Crystal	System	Method	Principal ¹⁷O hyperfine value (smallest in size) [MHz]	Principal ¹⁷O hyperfine value (middle in size) [MHz]	Principal ¹⁷O hyperfine value (largest in size) [MHz]	Core-polarization part of the isotropic ¹⁷O hyperfine coupling [MHz]
low quartz (silica)	carbon-for-silicon substitution adjacent to a carbon-for-silicon substitution (C_Si–C_Si), charge +1, spin 1/2, about C1 symmetry, nucleus: O with 1 Si at 1.66 Å, with the most spin	HSE	97.0	98.7	-309	113